| compound | case | method | remark | result |
|---|---|---|---|---|
| CH₃CH₂I(ads) → CH₂CH₂I(ads) + H(ads) on the Ni(111) surface | - | rev-vdW-DF2 | not checked against measurements | energy of reaction with all species adsorbed separately 0.75 eV |
| a single Mo adatom on monolayer MoS2 | unreacted with the surface | r²SCAN+rVV10 | this method missed its lab check | energy gain on adsorption of an isolated atom, E(slab) + E(free atom) − E(adatom/slab) 1.16 eV |